When rhombohedral InGaAl₂P₄ in #160 is calculated with PBEsol (remark: doubtful: the cell and its end members may not have kept one structure), the InAlP₂–GaAlP₂ mixing energy (R3m endmembers as reference) is 8.564 meV/atom.